Computed values

r2SCAN+rVV10 gives MnLu₂Se₄ spinel a Lu root mean square displacement (1D RMSD) at 0 K of 0.036 Å, a Mn root mean square displacement (1D RMSD) at 0 K of 0.049 Å and a Se root mean square displacement (1D RMSD) at 0 K of 0.043 Å.
DFT-r2SCAN predicts that zinc molybdenum oxide (Zn₃Mo₂O₉) in P2₁/m, monoclinic has a Zn root mean square displacement (1D RMSD) at 0 K of 0.046 Å, a Mo root mean square displacement (1D RMSD) at 0 K of 0.036 Å and an O root mean square displacement (1D RMSD) at 0 K of 0.067 Å.
DFT-r2SCAN gives YAgSe2 in P-421m an Ag root mean square displacement (1D RMSD) at 0 K of 0.052 Å, an Y root mean square displacement (1D RMSD) at 0 K of 0.042 Å and a Se root mean square displacement (1D RMSD) at 0 K of 0.044 Å.
DFT-r2SCAN gives sodium cadmium chloride (Na₂CdCl₄) in Pbam, orthorhombic a Na root mean square displacement (1D RMSD) at 0 K of 0.080 Å, a Cd root mean square displacement (1D RMSD) at 0 K of 0.046 Å and a Cl root mean square displacement (1D RMSD) at 0 K of 0.062 Å.